Computed values

According to r2SCAN shifted to the HSE06 gap, cesium chromium hydride (Cs₃CrH₆) (#225) has a static index of refraction (electronic only) of 1.76, an ion-clamped dielectric constant of 3.09, an index of refraction at 589 nm of 1.80, an Abbe coefficient of 29, a photon energy at which the direct absorption coefficient reaches 1 μm⁻¹ of 4.71 eV and a theoretical excess of the optical onset over the energy gap of 0.31 eV.
At the r2SCAN+rVV10 shifted to the HSE06 gap level, Mg2ZnTe3 (Cc) shows a static index of refraction (electronic only) of 2.42, an ion-clamped dielectric constant of 5.84, an index of refraction at 589 nm of 2.59, a zero-frequency electronic birefringence Δn(0) of 0.005, a refractive-index anisotropy at 589 nm of 0.010 and an Abbe coefficient of 10.
According to r2SCAN shifted to the HSE06 gap, cesium sodium plutonium oxide (Cs₂NaPu₃O₁₂) (#166) has a static index of refraction (electronic only) of 2.15, an ion-clamped dielectric constant of 4.60, an index of refraction at 589 nm of 2.32, a zero-frequency electronic birefringence Δn(0) of 0.200, a refractive-index anisotropy at 589 nm of 0.368 and a photon energy at which the direct absorption coefficient reaches 1 μm⁻¹ of 2.87 eV.
According to r2SCAN+rVV10 shifted to the HSE06 gap, C₂₄H₂₈Co₂ (#2) has a static index of refraction (electronic only) of 1.88, an ion-clamped dielectric constant of 3.52, an index of refraction at 589 nm of 1.99, a zero-frequency electronic birefringence Δn(0) of 0.367, a refractive-index anisotropy at 589 nm of 0.569 and a photon energy at which the direct absorption coefficient reaches 1 μm⁻¹ of 2.65 eV.
At the r2SCAN shifted to the HSE06 gap level, Ta2S3 (P6322) shows a static index of refraction (electronic only) of 3.94, an ion-clamped dielectric constant of 15.5, an index of refraction at 589 nm of 4.44, a zero-frequency electronic birefringence Δn(0) of 0.046, a refractive-index anisotropy at 589 nm of 0.410 and a photon energy at which the direct absorption coefficient reaches 1 μm⁻¹ of 1.02 eV.
According to r2SCAN shifted to the HSE06 gap, Ag₃Cl₂F (#139) has a static index of refraction (electronic only) of 2.00, an ion-clamped dielectric constant of 4.01, an index of refraction at 589 nm of 2.06, a zero-frequency electronic birefringence Δn(0) of 0.019, a refractive-index anisotropy at 589 nm of 0.024 and a photon energy at which the direct absorption coefficient reaches 1 μm⁻¹ of 4.19 eV.
According to r2SCAN+rVV10 shifted to the HSE06 gap, Na2PuSe3 (C2/m) has a static index of refraction (electronic only) of 2.61, an ion-clamped dielectric constant of 6.80, an index of refraction at 589 nm of 2.74, a zero-frequency electronic birefringence Δn(0) of 0.374, a refractive-index anisotropy at 589 nm of 0.104 and a photon energy at which the direct absorption coefficient reaches 1 μm⁻¹ of 1.48 eV.
According to r2SCAN+rVV10 shifted to the HSE06 gap, C₁₈H₁₄BrN (#1) has a static index of refraction (electronic only) of 1.83, an ion-clamped dielectric constant of 3.35, an index of refraction at 589 nm of 1.90, a zero-frequency electronic birefringence Δn(0) of 0.187, a refractive-index anisotropy at 589 nm of 0.231 and an Abbe coefficient of 16.
According to r2SCAN shifted to the HSE06 gap with spin–orbit coupling, K₅CuPoO₂ (#123) has a static index of refraction (electronic only) of 1.85, an ion-clamped dielectric constant of 3.43, an index of refraction at 589 nm of 1.96, a zero-frequency electronic birefringence Δn(0) of 0.060, a refractive-index anisotropy at 589 nm of 0.092 and a photon energy at which the direct absorption coefficient reaches 1 μm⁻¹ of 2.71 eV.
According to r2SCAN+rVV10 shifted to the HSE06 gap, rhodium pentafluoride (#15) has a static index of refraction (electronic only) of 2.18, an ion-clamped dielectric constant of 4.75, an index of refraction at 589 nm of 2.18, a zero-frequency electronic birefringence Δn(0) of 0.226, a refractive-index anisotropy at 589 nm of 0.413 and a photon energy at which the direct absorption coefficient reaches 1 μm⁻¹ of 1.75 eV.
According to r2SCAN+rVV10 shifted to the HSE06 gap, C4H4N6S2 (C2/c) has a static index of refraction (electronic only) of 1.85, an ion-clamped dielectric constant of 3.43, an index of refraction at 589 nm of 1.89, a zero-frequency electronic birefringence Δn(0) of 0.237, a refractive-index anisotropy at 589 nm of 0.263 and an Abbe coefficient of 30.
According to r2SCAN+rVV10 shifted to the HSE06 gap, C₃H₂F₃N (#19) has a static index of refraction (electronic only) of 1.48, an ion-clamped dielectric constant of 2.20, an index of refraction at 589 nm of 1.49, a zero-frequency electronic birefringence Δn(0) of 0.141, a refractive-index anisotropy at 589 nm of 0.148 and an Abbe coefficient of 65.
According to r2SCAN shifted to the HSE06 gap, Am2(CO3)2(C2O4)·2H2O (Amm2) has a static index of refraction (electronic only) of 1.56, an ion-clamped dielectric constant of 2.43, an index of refraction at 589 nm of 1.58, a zero-frequency electronic birefringence Δn(0) of 0.018, a refractive-index anisotropy at 589 nm of 0.030 and an Abbe coefficient of 34.
At the r2SCAN shifted to the HSE06 gap level, K₂Mo₂O₅(SeO₃)₂ (#62) shows a static index of refraction (electronic only) of 1.99, an ion-clamped dielectric constant of 3.96, an index of refraction at 589 nm of 2.06, a zero-frequency electronic birefringence Δn(0) of 0.139, a refractive-index anisotropy at 589 nm of 0.153 and an Abbe coefficient of 21.
At the r2SCAN shifted to the HSE06 gap level, KBi3O4I2 (Amm2) shows a static index of refraction (electronic only) of 2.34, an ion-clamped dielectric constant of 5.47, an index of refraction at 589 nm of 2.48, a zero-frequency electronic birefringence Δn(0) of 0.159, a refractive-index anisotropy at 589 nm of 0.202 and an Abbe coefficient of 12.
According to r2SCAN+rVV10 shifted to the HSE06 gap, lead hafnium bromide (PbHfBr₆) (#12) has a static index of refraction (electronic only) of 2.13, an ion-clamped dielectric constant of 4.52, an index of refraction at 589 nm of 2.23, a zero-frequency electronic birefringence Δn(0) of 0.153, a refractive-index anisotropy at 589 nm of 0.201 and an Abbe coefficient of 14.
At the r2SCAN shifted to the HSE06 gap level, bismuth antimonate (#14) shows a static index of refraction (electronic only) of 2.23, an ion-clamped dielectric constant of 4.98, an index of refraction at 589 nm of 2.32, a zero-frequency electronic birefringence Δn(0) of 0.175, a refractive-index anisotropy at 589 nm of 0.182 and an Abbe coefficient of 17.
According to r2SCAN+U shifted to the HSE06 gap, Na₂CoH₂F₈ (#12) has a static index of refraction (electronic only) of 1.56, an ion-clamped dielectric constant of 2.43, an index of refraction at 589 nm of 1.59, a zero-frequency electronic birefringence Δn(0) of 0.043, a refractive-index anisotropy at 589 nm of 0.055 and an Abbe coefficient of 23.
According to r2SCAN+rVV10 shifted to the HSE06 gap, Rb₂TcBr₄Cl₂ (#139) has a static index of refraction (electronic only) of 2.01, an ion-clamped dielectric constant of 4.03, an index of refraction at 589 nm of 2.14, a zero-frequency electronic birefringence Δn(0) of 0.101, a refractive-index anisotropy at 589 nm of 0.155 and a photon energy at which the direct absorption coefficient reaches 1 μm⁻¹ of 2.95 eV.
According to r2SCAN shifted to the HSE06 gap, francium aluminum hydride (Fr₃Al₂H₉) (#194) has a static index of refraction (electronic only) of 1.76, an ion-clamped dielectric constant of 3.09, an index of refraction at 589 nm of 1.80, a zero-frequency electronic birefringence Δn(0) of 0.027, a refractive-index anisotropy at 589 nm of 0.030 and an Abbe coefficient of 29.
At the r2SCAN+rVV10 shifted to the HSE06 gap level, copper zinc fluoride (CuZn₂F₈) (#2) shows a static index of refraction (electronic only) of 2.08, an ion-clamped dielectric constant of 4.32, an index of refraction at 589 nm of 2.45, a zero-frequency electronic birefringence Δn(0) of 0.360, a refractive-index anisotropy at 589 nm of 0.919 and a photon energy at which the direct absorption coefficient reaches 1 μm⁻¹ of 1.59 eV.
According to r2SCAN+rVV10 shifted to the HSE06 gap, C₆H₃B₃F₉K₃ (#2) has a static index of refraction (electronic only) of 1.54, an ion-clamped dielectric constant of 2.37, an index of refraction at 589 nm of 1.56, a zero-frequency electronic birefringence Δn(0) of 0.160, a refractive-index anisotropy at 589 nm of 0.180 and an Abbe coefficient of 35.
At the r2SCAN shifted to the HSE06 gap with spin–orbit coupling level, LiGeSbTe₃ (#156) shows a static index of refraction (electronic only) of 5.11, an ion-clamped dielectric constant of 26.1, an index of refraction at 589 nm of 6.15, a zero-frequency electronic birefringence Δn(0) of 0.578, a refractive-index anisotropy at 589 nm of 1.628 and a photon energy at which the direct absorption coefficient reaches 1 μm⁻¹ of 0.78 eV.
According to r2SCAN+rVV10 shifted to the HSE06 gap, C₁₆H₁₂N₆O₆ (#14) has a static index of refraction (electronic only) of 1.89, an ion-clamped dielectric constant of 3.57, an index of refraction at 589 nm of 2.01, a zero-frequency electronic birefringence Δn(0) of 0.281, a refractive-index anisotropy at 589 nm of 0.325 and a photon energy at which the direct absorption coefficient reaches 1 μm⁻¹ of 2.33 eV.